At the ωB97M-V//ωB97X-D3(BJ) level, the gas-phase dissociation Cu(acac)(PH3) → Cu(PH3) + acac (acac: acetylacetonato) (remark: not checked against measurements) shows a bond cleavage energy at 0 K of 4.29 eV.